DFT results

[DFT-r2SCAN] La2LuAlO6 (R-3): ΔEf = -3.6 eV/atom
[DFT-r2SCAN] monoclinic Ag1 Se5 (C2, monoclinic): ΔEf = 0.0 eV/atom